{"compound": "Ta2TiC3", "space_group": "P-3m1, No. 164", "system": "(10-10) face, 8.1-Å-thick slab", "method": "GGA-PBE", "work function [eV]": 4.3}